Computed values

1. BiRuO5 (P-1): r²SCAN+rVV10 max. atomic moment 1.34 Bohr magnetons, saturation magnetization 0.03 T, energy by which FM order is favored over the best competing order -203 meV per magnetic atom